DFT results

r2SCAN+rVV10 gives K3LiPa3S8 (space group R-3m, No. 166) a NN Pa–S separation of 2.72 Å, a NN Li–S separation of 2.80 Å and a NN K–S separation of 3.14 Å. r2SCAN predicts that Rb2KYbF6 (space group P2_1/c, No. 14) has a NN Yb–F separation of 2.14 Å, a NN K–F separation of 2.59 Å and a NN Rb–F separation of 2.80 Å. r2SCAN+rVV10 predicts that Cs2K3NaCl6 (space group C2/m, No. 12) has a NN Na–Cl separation of 2.89 Å, a NN K–Cl separation of 3.04 Å and a NN Cs–Cl separation of 3.35 Å. r2SCAN predicts that HfNbCoSi2 (space group C2/m) has a NN Co–Si separation of 2.22 Å, a NN Nb–Si separation of 2.64 Å and a NN Hf–Si separation of 2.65 Å. r2SCAN gives Ti5Rh (space group Cmmm, No. 65) a NN Ti–Rh separation of 2.72 Å and a shortest Ti–Ti bond length of 2.74 Å. r2SCAN gives MgSi (space group P2_1/m, No. 11) a shortest Si–Si bond length of 2.38 Å and a NN Mg–Si separation of 2.69 Å. r2SCAN+U gives RaCeMn2O5 (space group P4/mmm, No. 123) a NN Mn–O separation of 2.04 Å, a NN Ce–O separation of 2.49 Å and a NN Ra–O separation of 2.85 Å. r2SCAN predicts that Ca3ScPd4 (space group P4/mmm) has a NN Sc–Pd separation of 2.82 Å and a NN Ca–Pd separation of 3.00 Å. r2SCAN predicts that V2Ni9Cu (space group P4/mmm, No. 123) has a NN V–Ni separation of 2.40 Å, a shortest Ni–Ni bond length of 2.46 Å and a NN Ni–Cu separation of 2.48 Å. r2SCAN+U gives MgFe4(PO4)4 (space group P-1, No. 2) a NN P–O separation of 1.50 Å, a NN Fe–O separation of 1.86 Å and a NN Mg–O separation of 2.03 Å. r2SCAN+rVV10 predicts that Ra(OH)2·3H2O (space group Pnma, No. 62) has a NN O–H separation of 0.97 Å and a NN Ra–O separation of 2.78 Å. r2SCAN predicts that Hf2Zr3In (space group Pmc2_1, No. 26) has a shortest Zr–Zr bond length of 3.03 Å, a NN Hf–In separation of 3.10 Å and a NN Hf–Zr separation of 3.10 Å. r2SCAN predicts that Co5In6 (space group Immm, No. 71) has a NN Co–In separation of 2.67 Å. r2SCAN predicts that Zn6Ga12Sn (space group R-3m, No. 166) has a shortest Ga–Ga bond length of 2.62 Å, a NN Zn–Ga separation of 2.64 Å and a NN Ga–Sn separation of 2.78 Å. r2SCAN+rVV10 gives Cs5AgI4 (space group I4/mmm) a NN Cs–Ag separation of 3.77 Å and a NN Cs–I separation of 3.82 Å. r2SCAN gives Rh6GaAl5 (space group Cmmm) a NN Rh–Al separation of 2.57 Å and a NN Rh–Ga separation of 2.58 Å. r2SCAN+rVV10 predicts that ordered Hg0.2Cd0.8Se (space group R3m, No. 160) has a NN Cd–Se separation of 2.64 Å and a NN Hg–Se separation of 2.66 Å. r2SCAN+U gives Ni3TiSn2(PO4)6 (space group R3) a NN P–O separation of 1.48 Å, a NN Ti–O separation of 1.84 Å, a NN Ni–O separation of 1.95 Å and a NN Sn–O separation of 2.07 Å. r2SCAN gives Na2BaSiO4 (space group I-42m, No. 121) a NN Si–O separation of 1.65 Å, a NN Na–O separation of 2.26 Å and a NN Ba–O separation of 2.82 Å. r2SCAN+rVV10 predicts that Cs2CeNdS4 (space group P-3m1) has a NN Nd–S separation of 2.87 Å, a NN Ce–S separation of 2.88 Å and a NN Cs–S separation of 3.49 Å. r2SCAN+rVV10 predicts that C12H10O2 (space group P21/c) has a NN C–H separation of 1.07 Å, a shortest C–C bond length of 1.21 Å and a NN C–O separation of 1.35 Å. r2SCAN gives Sr2Au6In (space group P-3m1, No. 164) a NN Au–In separation of 2.79 Å and a NN Sr–Au separation of 3.31 Å. r2SCAN+U predicts that Ba2V5O9 (space group P4/mmm, No. 123) has a NN V–O separation of 1.88 Å and a NN Ba–O separation of 2.77 Å. r2SCAN predicts that Sr2Rh3PdGa4 (space group P-4m2, No. 115) has a NN Rh–Ga separation of 2.51 Å, a NN Pd–Ga separation of 2.52 Å and a NN Sr–Ga separation of 3.29 Å.